DFT results

* SiCl₂ adsorbed on the clean C54 TiSi₂(001) surface, adsorbed without dissociation, 0.64/nm²: r2SCAN+rVV10 (remark: the thin slab distorts; the surface is metastable, as it has a lower form; at best metastable, as a reacted form is lower in r2SCAN+rVV10) length of the shortest adsorbate-to-surface Si-Ti bond 2.84 Å, length of the shortest adsorbate-to-surface Cl-Ti bond 2.79 Å, nearest adsorbate Si–surface Si bond distance 2.24 Å, largest change in Si-Cl bond length on adsorption 0.076 Å